First-principles data

At the r²SCAN fit to orders, Monte Carlo level, Mn₂LiKP₂ (No. 129) (transition: Néel) shows a Néel temperature from energy mapping of 567 K. According to r²SCAN+rVV10, Mn2Be4C3 (P-3m1) has a magnetic moment of 0.00 μB/atom. At the rev-vdW-DF2 level, AlYTe₃ (No. 119) shows a calculated band-gap energy of 0.00 eV. At the r²SCAN+rVV10 level, CeTeCl (P4/nmm) (remark: the magnetic order is undecided) shows a maximum local moment m_max of 1.01 μB, a magnetization of 0.00 T and a ferromagnetic stabilization energy relative to the lowest competing magnetic order of 0.0 meV per magnetic atom.